transition-state theory on rev-vdW-DF2//r2SCAN+rVV10 predicts that the reaction HfCl4 → HfCl3* + Cl* at a full inhibitor layer of p-toluidine (bound by toluidine → C7H8N* + ½ H2; 4.0 per nm²) on clean Cu(111) surface (lateral cell area 1.48 nm², under 10 Pa of gas) (remark: not checked against measurements; from a constrained structure, not a true saddle; the inhibitors move aside, over an unknown barrier; the top may be a constrained point on the way into the layer; with estimated vibrations) has a base-10 logarithm of the unimolecular rate constant from the adsorbed state in s⁻¹ at 250 °C of 1.8.
HSE06-D3(BJ)//r2SCAN+rVV10 predicts that the reaction [C3H7O]* + Hf(NMe2)4 → NMe2* + [C3H7O]Hf(NMe2)3 (Hf(NMe2)4 = tetrakis(dimethylamido)hafnium) at a full inhibitor layer of isopropanol (bound by iPrOH + OH* → C3H7O* + H2O; 5.0 per nm²), less one molecule per cell, on amorphous HfO2 surface with an OH density of 6.7 nm⁻² (lateral cell area: 1.19 nm²) (remark: not checked against measurements; one patch of a glass that a learned potential made) has a reaction energy before product desorption, relative to the separated reactants of -0.20 eV and an energy of the separated products relative to the separated reactants of 0.53 eV.
optB88-vdW//r2SCAN+rVV10 gives Si(NCO)4 adsorbed on a full inhibitor layer of (dimethylamino)trimethylsilane (bound by SiMe3(NMe2) → SiC5H14N* + ½ H2; 1.9 per nm²), less one molecule per cell, on clean Ru(0001) surface (lateral cell area: 1.57 nm²) (remark: not checked against measurements) an energy change on adsorption of the intact molecule (negative if bound) of -3.31 eV.
rev-vdW-DF2//r2SCAN+rVV10 gives the reaction Ru(acac)2(CO)2 → C12H13O6Ru* + H* (by C-H scission, with the H going to the surface's N; Ru(acac)2(CO)2 = bis(acetylacetonato)dicarbonylruthenium) at a full inhibitor layer of aniline (bound by aniline → C6H6N* + ½ H2; 4.5 per nm²) on bare TiN(100) (1.78 nm² cell) (remark: not checked against measurements; from a constrained structure, not a true saddle) an energy of the transition state with respect to the separated reactants of 3.88 eV, a transition-state energy relative to the adsorbed state of 4.41 eV and an increase in TS energy caused by the inhibitor, relative to the uninhibited surface, each at its best site of 5.42 eV.
HSE06-D3(BJ)//r2SCAN+rVV10 gives the reaction C4H7O2* + H2O → nPrCOOH + OH* at a full inhibitor layer of butanoic acid (bound by nPrCOOH + OH* → C4H7O2* + H2O; 3.4 per nm²) on amorphous SiO2 surface with an OH density of 4.1 nm⁻² (lateral cell area: 1.45 nm²) (remark: r2SCAN+rVV10 missed its lab check on layers' densities and losses; one patch of a glass that a learned potential made; the slab has a lower form) a reaction energy before product desorption, relative to the separated reactants of -0.77 eV, an energy of the separated products relative to the separated reactants of 0.37 eV, a ΔE, separated reactants → separated products, annealed surface of 0.17 eV and a byproduct desorption energy, E_des of 1.14 eV.
transition-state theory on r2SCAN+rVV10 predicts that the reaction N-H* + Ru(dmbd)(CO)3 → N-Ru(CO)3(dmbd·H)* (Ru(dmbd)(CO)3 = tricarbonyl(2,3-dimethylbutadiene)ruthenium) on (0001)-oriented β-Si3N4 surface exposing 6.0 Si-H sites/nm² and 6.0 NH sites/nm² (lateral cell area 1.50 nm², under 10 Pa of gas) (remark: this method missed its lab check on sticking probabilities; a lower path may exist; with estimated vibrations) has a log10 A (s⁻¹), reaction from the adsorbed state, 250 °C of 13.3 and a base-10 logarithm of the unimolecular rate constant from the adsorbed state in s⁻¹ at 250 °C of -17.0.
r2SCAN+rVV10 predicts that triisobutylaluminium adsorbed on a full inhibitor layer of aniline (bound by aniline → C6H6N* + ½ H2; 2.7 per nm²), less one molecule per cell, on clean W(110) surface (lateral cell area: 1.48 nm²) (remark: not checked against measurements) has an energy change on adsorption of the intact molecule (negative if bound) of -1.88 eV.
transition-state theory on rev-vdW-DF2//r2SCAN+rVV10 gives H2 adsorbed on amorphous MoO3 with 4.1 OH per nm² (a model of molybdenum's native oxide), carrying the product of O-H* + Mo(NMe2)4 → O-Mo(NMe2)3* + HNMe2 (lateral cell area 1.46 nm², under 10 Pa of gas) (remark: not checked against measurements; includes a rearrangement of the surface; its electronic state is in doubt; one patch of a glass that a learned potential made; the precursor's own reaction is doubtful) a base-10 logarithm of the equilibrium fractional coverage of the intact adsorbate at 250 °C, without reactions of -9.8.